HI on Ir(111) was studied in rev-vdW-DF2 (remark: this method missed its lab check on binding energies; some starts fell apart, so it may be short-lived), where its free energy of adsorption with harmonic vibrational contributions at 200 °C and 10 Pa equals 0.34 eV, its free energy of adsorption with harmonic vibrational contributions at 300 °C and 10 Pa equals 0.55 eV and its free energy of adsorption with harmonic vibrational contributions at 400 °C and 10 Pa equals 0.76 eV. HBr on a Si(100)-(2×1) slab whose dimer atoms each carry one F (adsorbed without dissociation, 0.85/nm²) was studied in rev-vdW-DF2//r2SCAN+rVV10 (remark: not checked against measurements), where its adsorption energy (negative if bound) equals -0.17 eV. Ca$_\text{i}$ migration in 3C-SiC [F$\bar{4}$3m] (path: the lowest for long-range travel, charge +2) was studied in hybrid DFT (HSE06) (remark: a rival form or path lies close; not checked against measurements), where its lowest principal component of the activation elastic dipole tensor, transition state minus the orientation average of the ground state (positive if the crystal expands) equals -11.3 eV, its middle eigenvalue of ΔP = P$_{saddle}$ − ⟨P$_{ground}$ state⟩, with ⟨ ⟩ the average over orientations (positive for lattice expansion) equals -4.4 eV and its largest principal value of the saddle-point elastic dipole tensor relative to the orientationally averaged ground-state dipole tensor (positive for lattice expansion) equals 18.8 eV. Within scalar-relativistic r2SCAN, an isolated neutral Re–Pt atom pair (state: lowest found, ratio: interaction energy / unscreened nuclear repulsion energy) (remark: not checked against measurements; lacks spin-orbit coupling, which matters here) is found to have a φ(r = 1.1 Å) of 0.00242, a φ(r = 1.2 Å) of 0.00161, a φ(r = 1.3 Å) of 0.00106, a φ(r = 1.4 Å) of 0.000681, a φ(r = 1.5 Å) of 0.000422 and a φ(r = 1.6 Å) of 0.000246. Within rev-vdW-DF2 on r2SCAN+rVV10 geometries, single-atom Cs on a suspended graphene sheet with a 4O-substituted divacancy rim (remark: the same calculation in r2SCAN+rVV10 missed its lab check) is found to have a binding strength at the deepest site, measured from the isolated atom (positive if bound) of 1.86 eV, an energy at the penetration transition state, referenced to the free atom of 3.93 eV, an energy at the most stable site relative to an adatom on the pristine sheet of -0.33 eV and an energy of the penetration transition state referenced to the adatom on the pristine sheet of 5.47 eV. Within hybrid DFT (HSE06), a near-interface Si dangling bond backed by three Si, HfSiO$_{4}$ on Si(001) (distance from interface 2 0.6 Å, within Si, underside (001) face adjoining HfSiO$_{4}$) (remark: one site in one model; this method failed its lab check) is found to have a vertical (Franck–Condon) transition level from charge state 0 to -1, above E$_{V}$ of Si of 1.19 eV, a Franck-Condon shift in the final state of the 0 → -1 charge transition of 0.33 eV, a vertical (Franck–Condon) transition level from charge state -1 to 0, above E$_{V}$ of Si of 0.39 eV, a Franck-Condon shift in the final state of the -1 → 0 charge transition of 0.47 eV and a 1D configuration coordinate offset ΔQ, charge states 0/-1 of 3.0 amu^½ Å. Within hybrid DFT (HSE06), Hf-for-W substitution in a freestanding 2H-phase WS$_{2}$ monolayer (remark: the spin is unsure; such sites, shapes and spins missed their lab check) is found to have a total spin moment, charge state +1 of 1 μB. the conversion of aqueous [Ni(H$_{2}$O)$_{6}$]²⁺ to [Ni(C$_{3}$H$_{6}$NO$_{3}$)(H$_{2}$O)$_{4}$]⁺ with uptake of one C$_{3}$H$_{6}$NO$_{3}$⁻ and loss of 2 H$_{2}$O (ligand, in any protonation state: L-serinate) was studied in LC-ωPBE-D3(BJ)/SMD//B3LYP-D4 with no outer waters (remark: the same calculation in ωB97M-V/SMD missed its lab check; the method's mean absolute error on like measurements is 8.8 log units), where its log10 of the stability constant at 25 °C equals 16.1. Within one-shot HSE06 on r2SCAN+rVV10 orbitals and geometries, a free-standing (112) film of 6 cation layers cut from tetragonal (P42/nmc) HfO2 (indexed on a 3.6 × 3.6 × 5.2 Å cell, bare, held to its symmetry) (remark: not checked against measurements; keeps its phase only while its symmetry is held) is found to have a surface energy per unit area (mean of both faces) of 1.69 J/m^2 and a ΔE vs. bulk monoclinic (P21/c) of 796.0 meV per cation. the dissociative (e,2e) reaction of gas-phase B$_{2}$Br$_{4}$ leading to neutral BBr$_{2}$BBr and the Br⁺ ion (parent molecule: diboron tetrabromide) was studied in ωB97M-V//ωB97X-D3(BJ) (remark: not checked against measurements), where its thermodynamic threshold energy at 0 K equals 15.53 eV. Within HSE06 on r2SCAN geometries, an O atom (neighbours Ga at 1.84 Å (which has 4 O), Ga at 1.86 Å (3 O), Ga at 2.13 Å (5 O); 3.26 Å from the defect) at an O vacancy (charge +1; the missing O was bonded to 2 Ga; nearest metals Ga at 1.8 Å, Ga at 1.9 Å, Ga at 2.6 Å, Ga at 3.6 Å and Ga at 3.6 Å) in amorphous Ga2O3 (remark: not checked against measurements; a learned potential made the glass; the structure isn't a minimum in HSE06; this form is never the stable one in HSE06) is found to have a Fermi contact coupling A$_{iso}$ of ¹⁷O of -15.5 MHz, a ¹⁷O hyperfine principal value (smallest in magnitude) of -8.0 MHz, an oxygen-17 principal hyperfine parameter A of intermediate magnitude of -8.5 MHz and a largest-magnitude ¹⁷O A-tensor principal component of -30.1 MHz. interstitial H in a stack of orthorhombic Hf0.5Zr0.5O2 between TiN(111) electrodes with 5.6 more O per nm² (located in the electrode at a distance of 2.6 Å from interface #1, areal concentration 6.3×10¹³ cm⁻²) was studied in DFT (r2SCAN) (remark: one site in one model; the oxide holds a little charge at the Fermi level; only its sign was checked against measurements), where its shift in electron barrier height (positive if the EWF increases) equals 0.03 eV.